Computed values

Task: estimate the vdW-DF-C09 result for a 2D slab of VFeS₂Te₂ (Cm) (2 ML) (remark: doubtful).
Answer: workfunction 4.3 eV

Q: What does PBEsol give for calcium at the yttrium position in AgYMg (P31m) (1/9 substitution)?
A: The substitution energy E_sub is 0.1 eV.

Q: What does PBEsol give for CuAg₂Ir₆Co₃ (Pm)?
A: The volume is 13 Å³ per atom.

Task: estimate the LDA result for ordered MgGe₀.₅Sn₀.₂₅Si₀.₂₅N₂ (P1) (remark: doubtful).
Answer: hole effective mass (harmonic mean over directions) 1.892 m0